Formula & Symmetry & Method & Largest spin moment on one atom [μB] \\
\hline
orthorhombic iron oxychloride & Pmmn, no. 59 & LDA+U & 4.086 \\